Simulation summary

1T-tantalum(IV) sulfide in P-3m1, trigonal; r2SCAN+D3(BJ); lattice constant a 3.362 Å; lattice constant c 5.921 Å; vs measured: a = 3.36, c = 5.9 Å (octahedral coordination)